[DFT-PBEsol] H-passivated Si(100)-2×1 surface made up of H–Si–Si–H dimers, band of the antisymmetric N-C stretch of CH2 bonded to C and N (mixed with the rock of CH3 bonded to C; rock of CH2 bonded to C and N; 6 modes per cell) at the reacting site after the step Si-H* + Hf(NEt2)4 → Si-Hf(NEt2)3* + HNEt2, computational cell 1.2 nm² in area (remark: not checked against measurements; the product may have lower forms; rough, from few k-points): I_IR per cell (in-plane, x + y) = 200 km/mol
[DFT-PBEsol] α-cristobalite SiO2(101) with 4.9 single silanols per nm², band of the Si-O stretch of OH bonded to Si (mixed with the bend of OH bonded to Si; motion of the slab's own bonds; the lower in wavenumber of 2 such; one mode per cell) at the reacting site before the step O-MoCl4* + H2O → O-MoCl3(OH)* + HCl (earlier: MoCl5 binds at O-H and loses Cl as HCl), 1.6 nm² cell (remark: not checked against measurements): IR band intensity per simulation cell (electric field along the surface normal) = 31 km/mol
[DFT-PBEsol] fluorinated rutile TiO2(110), with 5.2 terminal F and 5.2 bridging F per nm², band of the Ti-F stretch of F bonded to Ti (one mode per cell), 1.1 nm² cell (remark: not checked against measurements; one of several forms of this termination): IR band intensity per simulation cell (electric field along the surface normal) = 330 km/mol
[r2SCAN+rVV10] Ge(100)-(2×1), with one SH and one H on each dimer, and every SH on the same side of the row, band of the bend of SH bonded to Ge and Hf (the lower in wavenumber of 2 such; one mode per cell) at the reacting site after the step S-H* + HfCl4 → S-HfCl3* + HCl, 1.3 nm² cell (remark: not checked against measurements; the product may have lower forms): IR band intensity per simulation cell (electric field along the surface normal) = 0.1 km/mol
[r2SCAN+rVV10] clean Cu(111), band of the rock of CH3 bonded to Si (mixed with the antisymmetric Si-C stretch of CH3 bonded to Si; the 2nd highest in wavenumber of 3 such; 2 modes per cell) at the reacting site after the step SiMe3(NMe2) → SiMe3* + NMe2*, computational cell 0.9 nm² in area (remark: not checked against measurements; the product may have lower forms): IR band intensity per simulation cell (electric field along the surface normal) = 0.1 km/mol
[rev-vdW-DF2] clean Ir(111), band of the antisymmetric deformation of CH3 bonded to Pt (6 modes per cell) at the reacting site after the step Pt(MeCp)Me3 → C9H15Pt* + H* (Pt(MeCp)Me3 dissociates at a C-H bond of the ring's methyl), computational cell 1.0 nm² in area (remark: not checked against measurements; the product may have lower forms): IR band intensity per simulation cell (electric field along the surface normal) = 5.2 km/mol
[DFT-PBEsol] hydroxylated monoclinic HfO2(-111), with 2.3 terminal OH and 2.3 bridging OH per nm², band of the bend of OH bonded to two Hf (the higher in wavenumber of 2 such; one mode per cell) at the reacting site before the step O-HfCl3* + H2O → O-HfCl2(OH)* + HCl (earlier: HfCl4 binds at O-H and loses Cl as HCl), 1.3 nm² cell (remark: not checked against measurements): IR band intensity per simulation cell (electric field along the surface normal) = 67 km/mol
[DFT-PBEsol] AlN(101̄0) with 1 ML NH₂ atop surface Al and 1 ML H atop surface N (one per site), band of the bend of NH bonded to Al and Hf (mixed with the bend of NH bonded to three Al; the higher in wavenumber of 2 such; one mode per cell) at the reacting site before the step N-H* + N-Hf(NH2)3* → (N)2Hf(NH2)2* + NH3 (earlier: HfCl4 binds at N-H and loses Cl as HCl, then NH3 replaces the grafted group's Cl with NH2, releasing HCl (three times)), computational cell 0.9 nm² in area (remark: not checked against measurements; another conformer than in r2SCAN+rVV10; rough, from few k-points): I_IR per cell (in-plane, x + y) = 220 km/mol
[DFT-PBEsol] β-Si₃N₄(0001) (NH₂: 6.0 nm⁻², NH: 6.0 nm⁻²), band of the antisymmetric N-H stretch of NH2 bonded to Hf (3 modes per cell) at the reacting site before the step N-H* + N-Hf(NH2)3* → (N)2Hf(NH2)2* + NH3 (earlier: HfCl4 binds at N-H and loses Cl as HCl, then NH3 replaces the grafted group's Cl with NH2, releasing HCl (three times)), computational cell 1.5 nm² in area (remark: not checked against measurements): IR band intensity per simulation cell (electric field along the surface normal) = 0.2 km/mol
[rev-vdW-DF2] amorphous InGaZnO4 with 6.9 OH per nm², band of the O-H stretch of OH bonded to Ga (mixed with the O-H stretch of OH bonded to In and Zr; one mode per cell) at the reacting site after the step O-ZrCl3* + H2O → O-ZrCl2(OH)* + HCl (earlier: ZrCl4 binds at O-H and loses Cl as HCl), 1.2 nm² cell (remark: not checked against measurements; one small patch, and a learned potential made the glass; other bonds also changed, which the equation doesn't show; the product may have lower forms): IR band intensity per simulation cell (electric field along the surface normal) = 11 km/mol
[r2SCAN+rVV10] bare Mo(110), band of the in-plane vibration of H bonded to three Mo (mixed with the up-and-down vibration of H bonded to three Mo; 2 modes per cell) at the reacting site after the step NH2* → NH* + H* (earlier: NH2 is adsorbed alone), 1.1 nm² cell (remark: not checked against measurements; the product may have lower forms): IR band intensity per simulation cell (electric field along the surface normal) = 0.2 km/mol
[rev-vdW-DF2] bare Rh(111), band of the rock of CH3 bonded to O (2 modes per cell) at the reacting site before the step OMe* → O* + CH3* (earlier: OMe is adsorbed alone), 1.0 nm² cell (remark: not checked against measurements): IR band intensity per simulation cell (electric field along the surface normal) = 0.0 km/mol
[r2SCAN+rVV10] hydroxylated α-Al₂O₃(0001) slab bearing 15.3 bridging OH per square nanometer of surface, band of the O-H stretch of OH bonded to Mo (one mode per cell) at the reacting site after the step O-MoCl4* + H2O → O-MoCl3(OH)* + HCl (earlier: MoCl5 binds at O-H and loses Cl as HCl), computational cell 1.4 nm² in area (remark: not checked against measurements; the product may have lower forms): IR band intensity per simulation cell (electric field along the surface normal) = 0.2 km/mol
[r2SCAN+rVV10] hydroxylated monoclinic ZrO₂(001) slab carrying 7.5 bridging OH groups per square nanometer, band of the bend of OH bonded to two Zr (the highest in wavenumber of 4 such; 3 modes per cell) at the reacting site before the step O-H* + SiMe3(NMe2) → O-SiMe3* + HNMe2, computational cell 1.1 nm² in area (remark: not checked against measurements): IR band intensity per simulation cell (electric field along the surface normal) = 4.3 km/mol
[DFT-PBEsol] OH-terminated 4H-SiC(0001) (one OH per surface Si atom), band of the Si-O stretch of OH bonded to Si (mixed with the bend of OH bonded to Si; motion of the slab's own bonds; 9 modes per cell) at the reacting site after the step O-H* + HfCl4 → O-HfCl3* + HCl, computational cell 1.0 nm² in area (remark: not checked against measurements; an idealized termination; the product may have lower forms): IR band intensity per simulation cell (electric field along the surface normal) = 75 km/mol
[rev-vdW-DF2] hydroxylated hexagonal La₂O₃(0001) with 10.0 × 10¹⁴ OH per cm², band of the bend of OH bonded to three La (mixed with the bend of OH bonded to two La; the 2nd highest in wavenumber of 4 such; one mode per cell) at the reacting site before the step O-H* + HfCl4 → O-HfCl3* + HCl, computational cell 1.2 nm² in area (remark: not checked against measurements; one of several forms of this termination): IR band intensity per simulation cell (electric field along the surface normal) = 16 km/mol